First-principles data

According to HISS, tetragonal Al3ZnAg4Sr2 (P-4m2) has a density of states within about 0.4 eV of the Fermi level of 0.399 states/eV per atom.